monoclinic RbBeI3 (space group C2/m), neutral missing I atom (3-fold site), 30-atom simulation cell by r2SCAN => mean outward shift of the defect site's first shell of neighbours -0.101 Å, largest shift of a host atom 0.517 Å
orthorhombic Cs2SnBrI3(100) slab (space group Immm), 5.8 Å thick layer by r2SCAN => ionization potential 4.79 eV